{"formula": "rhombohedral MgHg2ZnSe4", "sg": "R3m, No. 160", "case": "ε_[0001] = +2.4%, uniaxial", "xc": "SevenNet-0 (machine-learned potential)", "V/N [Å³ per atom]": 28.3}